| Formula | Space group | System | Theory | Remark | Result |
|---|---|---|---|---|---|
| rutile SnO2 | P42/mnm | Ca on Sn's site, charge +1, spin 3/2, about Cs symmetry | DD-PBE0 on HSE06 geometries | the ground state is unsure | net spin on all the Ca atoms -0.01 electrons; net spin on all the O atoms 3.06 electrons; net spin on all the Sn atoms -0.05 electrons |
| beta-gallium oxide | C2/m, #12 | In_Ga-Ca_Ga pair, net charge 0, electron spin 1/2, host Ga sites with 6 bonds to O averaging 2.00 Å and 6 averaging 2.00 Å, symmetry close to C1 | PBEsol on HSE06 geometries | - | net spin on all the Ca atoms 0.00 electrons; net spin on all the Ga atoms -0.01 electrons; net spin on all the In atoms 0.00 electrons; net spin on all the O atoms 1.02 electrons |
| monoclinic hafnium oxide | P21/c, #14 | Ta_Hf-Ca_Hf pair, q = 0, S = 1/2, approximately C1 symmetry | r2SCAN on HSE06 geometries | this charge is never the stable one | net spin on all the Ca atoms 0.01 electrons; net spin on all the Hf atoms -0.02 electrons; net spin on all the O atoms 1.01 electrons; net spin on all the Ta atoms 0.00 electrons |